Computed values

At the LDA (VWN) level, PtPd3Ni2Si3 [Amm2, no. 38] shows a computed band gap of 0.0 eV.
At the revPBE+D3(BJ) level, Cu2InGaO4 [P2/m] (-1% uniaxial strain along [100]) shows a computed band gap of 0.3 eV.